crystal & symmetry & case & theory & remark & result & lab value \\
\hline
trigonal CsCaCl$_{3}$F$_{18}$ & No. 143 & - & DFT-r2SCAN & - & heat of formation -1.29 eV/atom & - \\
tetragonal Cu$_{10}$ZnAl$_{7}$Ti$_{2}$Se$_{20}$ & No. 82 & - & DFT-r2SCAN & the magnetic order is undecided & net spin moment 0.03 Bohr magnetons per atom & - \\
cubic AgCo$_{3}$Ru$_{4}$O$_{12}$ & No. 204 & - & DFT-r2SCAN & - & cell volume per atom 10.2 A^3/atom & - \\
ordered Rb$_{0.5}$Li$_{0.5}$NO$_3$(10$\bar{1}$) surface & P2$_1$ & - & DFT-r2SCAN & - & ionization energy 7.02 eV & - \\
orthorhombic Zn$_{3}$MoO$_{6}$ & No. 63 & - & the learned potential PET-MAD, at its own relaxed structure and not DFT's & - & volume after relaxation with a machine learning potential 13.91 A^3/atom; ML-potential energy of formation for structures optimised with the same potential -1.718 eV/atom; ML-potential decomposition energy (negative if stable, all structures relaxed with the same potential) 139 meV atom⁻¹ & - \\
cubic V$_{2}$SiO$_{4}$ & No. 227 & - & DFT-HSE06 & - & cell volume per atom 9.9 A^3/atom & - \\
Mo4MnFe3Si4 & Pm & double counting: fixed, bands: r2scan, kelvin: 600 & r2SCAN+DMFT at 600 K with a fixed double counting, paramagnetic & - & E$_{g}$ (DMFT, paramagnetic) 0.0 eV & - \\
CuInSn2SiN4 & P1 & - & r2SCAN+rVV10 & - & net spin moment 0.00 Bohr magnetons per atom & - \\
tetragonal ordered In$_{0.5}$Al$_{0.5}$F$_{2}$ & No. 127 & - & DFT-HSE06 & - & calculated minimum direct energy gap 4.01 eV & - \\
tetragonal Cu$_{2}$Mg$_{2}$O$_{3}$ & No. 123 & - & DFT-r2SCAN & - & density ρ 5.02 g/cm³; decomposition energy ΔE$_{d}$ (compound minus competing phases) 264 meV atom⁻¹; energy of cohesion 4.47 eV/atom; electronic DOS g(E$_{F}$) 0.16 per eV per atom & - \\
cubic ZnPt$_{3}$S$_{4}$ & No. 218 & - & r2SCAN+rVV10 & - & cell volume per atom 16.9 A^3/atom & - \\
LaMn2Ni3 & Cmmm & - & DFT-r2SCAN & - & cell volume per atom 15.7 A^3/atom & - \\
monoclinic LiV$_{3}$OF$_{11}$ & No. 4 & - & r2SCAN+U+rVV10 & - & heat of formation -2.97 eV/atom & - \\
SrMg3In & P63/mmc & - & DFT-r2SCAN & - & net spin moment 0.00 Bohr magnetons per atom & - \\
TiO$_{2}$(B) & - & spin polarisation off & DFT-r2SCAN & - & density ρ 3.72 g/cm³; energy of cohesion 6.78 eV/atom & TiO2 (TiO2(B), monoclinic, C2/m): density 3.73 g/cm³; TiO2 (phase not stated): cohesive energy 6.45 eV per atom (heats of formation) \\
monoclinic YOsO$_{4}$ & No. 4 & - & DFT-r2SCAN & - & stabilization energy of the lowest collinear or noncollinear state relative to the ferromagnet 174 meV per magnetic atom & - \\
cubic Fe$_{3}$Co$_{2}$Al$_{8}$ & No. 217 & - & DFT-r2SCAN & - & density ρ 4.95 g/cm³; decomposition energy ΔE$_{d}$ (compound minus competing phases) 110 meV atom⁻¹; energy of cohesion 4.24 eV/atom; electronic DOS g(E$_{F}$) 0.46 per eV per atom & - \\
Mg5B2 & P-6m2 & compare: mixture & BEEF-vdW & - & E$_{f}$ (BEEF-vdW) -0.027 eV/atom; BEEF-vdW ensemble standard deviation of the formation energy 0.049 eV/atom; uncertainty in the energy above the competing-phase mixture 6 meV atom⁻¹; share of ensemble functionals that energetically favor it over the mixture of competing phases 0.00 % & - \\
tetragonal Ti$_{4}$Mo & No. 87 & - & DFT-PBEsol & - & cell volume per atom 16.2 A^3/atom & - \\
chalcopyrite BeGeAs$_{2}$ & - & - & r2SCAN+rVV10 & - & compression modulus 79 GPa & - \\
monoclinic AgInZrTe$_{4}$ & No. 12 & - & r2SCAN+rVV10 & - & density ρ 6.24 g/cm³; decomposition energy ΔE$_{d}$ (compound minus competing phases) 70 meV atom⁻¹; energy of cohesion 3.69 eV/atom & - \\
cubic Mn$_{3}$AlN & No. 221 & - & the RPA on formation and cohesion (on r2SCAN's orbitals) & - & RPA atomization energy per atom 3.40 eV/atom & - \\
triclinic TiTcO$_{4}$ & No. 1 & - & r2SCAN+U & - & net spin moment 0.00 Bohr magnetons per atom & - \\
monoclinic As$_{2}$TeSe$_{2}$ & No. 14 & - & r2SCAN+D4 & - & compression modulus 19 GPa & - \\